## phosphorus at the Σ5 (210)[001] symmetric tilt grain boundary in fcc iridium, most stable site, one solute atom per 0.83 nm²
r2SCAN results
shortest P–Ir interatomic distance involving the solute: 2.29 angstrom
Q<sub>Bader</sub>(P solute): 0.22 e
site volume of the P solute from Voronoi tessellation: 14.0 Å³

## gaseous Zn(NiPr2), name: (diisopropylamido)zinc
ωB97X-D3(BJ) results
Hirshfeld partial charge on zinc: 0.25 e
Hirshfeld charge on the diisopropylamido ligand: -0.25 e
Hirshfeld spin population ρ<sub>spin</sub>(Zn): 0.84
Hirshfeld spin population on the diisopropylamido ligand: 0.16

## RhCp(CO)2 adsorbed on Rh(111)
r2SCAN+rVV10//rev-vdW-DF2 results
remark: the same calculation in rev-vdW-DF2 missed its lab check; the slab's lower magnetic state isn't used
binding energy to the surface (negative if bound): -3.64 eV
reaction energy to form it from solid rhodium and gaseous CH<sub>4</sub>, H<sub>2</sub>O and H<sub>2</sub>: 7.80 eV

## the reaction Ru(cymene)* + O* → Ru* + cyclo[C(CH(CH3)2)CH(O)CHC(CH3)CHCH]* on Ru(0001), cymene: p-cymene
r2SCAN+rVV10//rev-vdW-DF2 results
remark: this method puts whole depositions too far uphill
reaction energy with each species adsorbed separately: 1.14 eV

## Si(110), with one H on each top Si atom, O atom (in ClMoO2; bonded to Mo; one of 2 alike) of the adsorbed product of the step Si-H* + MoO2Cl2 → Si-MoO2Cl* + HCl, coverage 0.80 per nm²
r2SCAN on r2SCAN+rVV10 geometries results
remark: the product may have lower forms
atoms-in-molecules (AIM) charge on O in the ground state: -0.79 e

## perovskite phase of LaAlO<sub>3</sub>, (001) film at 0% biaxial strain, space group C2/c, pseudocubic axes a ≤ b
r2SCAN+rVV10 results
remark: this method missed its lab check; its symmetry isn't settled; r2SCAN+rVV10 missed a lab check of how strain shifts anatase's soft mode
soft phonon frequency for polarization along a: 169 1/cm
frequency of the b-polarised soft phonon: 169 1/cm
soft TO mode frequency for E ∥ c: 169 1/cm
fractional soft-mode contribution to ε<sub>ion</sub> along a: 0.31
b-axis soft-mode contribution normalized to the b-axis ionic dielectric constant: 0.31
Δε<sub>soft</sub>/ε<sub>ion</sub> along c: 0.27

## loss of CO from GeCl<sub>2</sub>(CO) to give GeCl<sub>2</sub> in the gas phase
ωB97M-V//ωB97X-D3(BJ) results
remark: not checked against measurements
D_0: 0.12 eV

## Mg-Hf co-doped wurtzite AlN with 16.7% Mg and 16.7% Hf on the cation sites, (0001) film at +1% biaxial strain, one quasi-random Al32Mg8Hf8N48 cell
r2SCAN+rVV10 results
remark: not checked against measurements
piezoelectrically stiffened longitudinal sound velocity along the c axis: 7.55 km s⁻¹

## antipolar orthorhombic Hf<sub>0.5</sub>Zr<sub>0.5</sub>O<sub>2</sub> (space group Pbca) in which gadolinium and titanium substitute for 12.5% and 6.25% of the cations, respectively, and 3.12% of the oxygen sites are left empty to compensate, stress-free, one quasi-random Hf13Zr13Gd4Ti2O62 cell
r2SCAN+rVV10 results
remark: not checked against measurements; the polar phase is strongly distorted
energy above the polar orthorhombic phase (Pca2_1): -3.5 meV per formula unit

## elementary step *CH<sub>3</sub>CH<sub>2</sub>C → *CH<sub>3</sub>CHC + *H on the Ni/Si-terminated (010) facet of NiSi in the cell setting with b < a < c
rev-vdW-DF2 results
remark: not checked against measurements
reaction energy with each species adsorbed separately: -0.20 eV

## free-standing (112) slab of tetragonal (P42/nmc) Hf<sub>0.5</sub>Zr<sub>0.5</sub>O<sub>2</sub> with 8 cation layers, indexed on a 3.6 × 3.6 × 5.2 Å cell, Hf and Zr in alternate planes, with 4 H2O taken up on each face per 37 Å² cell
r2SCAN+rVV10 results
remark: this method missed its lab check; it may have no barrier to the lower form; rough, as the bare film leaves this phase; only metastable
total-energy change on adsorption per H<sub>2</sub>O added to the pristine slab (negative if stabilizing): -1.376 eV

## amorphous indium gallium zinc oxide with an atomic ratio of In:Ga:Zn = 1:3:2, O atom (bonded to 1 In and 3 Zn; 2.99 Å from the defect) at an O vacancy holding one H (charge -1; as H on metal; the missing O was bonded to 2 In and 1 Ga; nearest metals Ga at 1.8 Å, In at 1.8 Å, In at 2.0 Å, Ga at 3.2 Å and Ga at 3.2 Å)
HSE06 on r2SCAN geometries results
remark: such values missed their lab check; a learned potential made the glass; it may ionize in a larger cell; metals trap two of the electrons, and in HSE06 such forms are almost never as stable as charge +1
electric quadrupole coupling constant C_Q of the O-17 nucleus: -2.74 MHz